1. niobium monophosphide (I4_1md, no. 109): DFT-r2SCAN net magnetization 0.00 Bohr magnetons per atom
2. Li2BaP2O7 (Cmm2, no. 35): DFT-r2SCAN net magnetization 0.00 Bohr magnetons per atom
3. LiHCl2 (P63/mmc): rev-vdW-DF2 net magnetization 0.00 Bohr magnetons per atom
4. LuAg4 (I4/m, no. 87): DFT-PBE net magnetization 0.00 Bohr magnetons per atom